According to PBEsol, MoNiSi in Imma (on the lattice of MoNiGa) has a density of states N(E) averaged over approximately EF ± 0.2 eV of 0.687 states/eV per atom, a Drude plasma energy ħω_p averaged over directions of 3.190 eV and a ρ × λ (directional average) of 14.38 10⁻¹⁶ Ω m².
At the MS-B86bl level, tetragonal Zr2Co in No. 140 shows a density of states N(E) averaged over approximately EF ± 0.2 eV of 1.113 states/eV per atom.